r²SCAN+rVV10 run on amorphous SiBCN with 8% H (modelled as Si28B24N54C8H10), reaction B-N + H2 → B-H + H-N of one molecule with one B-N bond, at one 1.4 Å bond picked as typical, with the attacked B bonded to 2 N and 1 C, and the leaving N to 1 H, 1 B and 1 Si at angles of 120° and 123° to the bond, in the product (remark: the glass is a bond-switching model; the attacked bond doesn't fully break) finished: atoms-in-molecules (AIM) charge on the B undergoing attack = 2.06 e, Bader charge of the leaving nitrogen = -1.69 e, Bader charge q of the attacking H from the incoming molecule = -0.65 e, q_Bader(transferred H) = 0.44 e
rev-vdW-DF2 run on the reaction Ti(N(CH3)2)2Cl2* → Ti(N(CH3)2)2Cl* + Cl* on Al-terminated Al3Ti(110) finished: TS Ti···Cl distance (bond cleavage) = 3.40 Å, modulus of the imaginary harmonic frequency of the transition structure on a rigid slab = 81 cm⁻¹, q_ads(TS), net Bader charge = -1.90 e, zero-point energy correction to the forward activation energy = -0.03 eV
r²SCAN+rVV10//rev-vdW-DF2 run on CCCC adsorbed on the Al/Rh-terminated RhAl(110) surface (remark: the same calculation in rev-vdW-DF2 missed its lab check) finished: formation energy ΔEf with respect to gaseous CH4 and H2 = 8.60 eV
ωB97M-V//ωB97X-D3(BJ) run on the gas-phase dissociative ionization e⁻ + Si5H12 → Si(SiH3)3 + SiH3⁺ + 2 e⁻ (remark: not checked against measurements) finished: thermodynamic energy threshold E_thr at 0 K = 11.14 eV